Simulation summary

Q: What does r2SCAN give for BaMg2InSn (space group P4/nmm)?
A: The worst-axis resistivity scaling figure of merit ρ0 × λ is 173 ×10⁻¹⁶ Ω m².

Task: estimate the r²SCAN+rVV10 shifted to the HSE06 gap result for RbAg2PSe3S (space group Cm).
Answer: theoretical absorption onset relative to the band gap 1.03 eV, photon energy at which the direct absorption coefficient reaches 10 μm⁻¹ 3.04 eV, coefficient of direct absorption for 589 nm light 0.00 per μm and theoretical maximum power conversion efficiency of a 0.5 μm thick solar cell from direct absorption 6.6 %

Task: estimate the r2SCAN result for CaBiVO5 (space group P-1).
Answer: formation energy relative to the convex hull 10 meV atom⁻¹, atomisation energy per atom 5.42 eV per atom, ρ 5.35 g/cm³ and E_form (SOC) -2.456 eV per atom

Q: What does r2SCAN give for Ti4Co5Al (space group P4/mmm)?
A: The real part of the dielectric function at 633 nm is 14 and the imaginary part of the dielectric constant at a wavelength of 633 nm is 20.

Q: What does r2SCAN give for Yb2Ge (space group Pnma)?
A: The shear modulus is 22.3 GPa, the Young modulus is 57.1 GPa, the Poisson ratio is 0.28, the ρ is 9.01 g/cm³, the bulk modulus B is 39.3 GPa and the universal anisotropy factor AU is 1.7.

Q: What does r2SCAN give for LaPt2GaAl (space group P4/nmm)?
A: The bandwidth of hyperbolic dispersion is 0.00 eV and the mean imaginary part of the interband dielectric function from 800 to 2500 nm is 41.

Task: estimate the r2SCAN result for NaBa4F10 (space group C2/m).
Answer: spin splitting between the valence band edges 0.00 eV and opposite-spin conduction band edge above the CBM 5.82 eV

Q: What does r2SCAN give for Zr3Fe2Ga4 (space group C2/m)?
A: The shortest Fe–Ga bond length is 2.43 Å, the shortest Zr–Fe bond length is 2.83 Å and the shortest Zr–Ga bond length is 2.85 Å.

Q: What does r2SCAN give for Th3Si2 (space group P4/mbm)?
A: The worst-axis resistivity scaling figure of merit ρ0 × λ is 27.2 ×10⁻¹⁶ Ω m².

Task: estimate the r2SCAN result for Ti2PdCu3Al2 (space group P-4m2).
Answer: Al 3p PDOS per atom integrated over occupied states 2.8 and Al 3p-band center vs. EF (occupied states) -3.49 eV

Q: What does r2SCAN give for Li3Rh2PuS6 (space group C2/m)?
A: The hole eff. mass (b direction) is 4.1 m_0, the hole effective mass along the a axis is 4.9 m_0 and the effective mass of holes along c* is 23 m_0.

Task: estimate the r2SCAN result for Ba2Pd3Sn4Bi (space group P-4m2).
Answer: worst-axis resistivity scaling figure of merit ρ0 × λ 40.7 ×10⁻¹⁶ Ω m²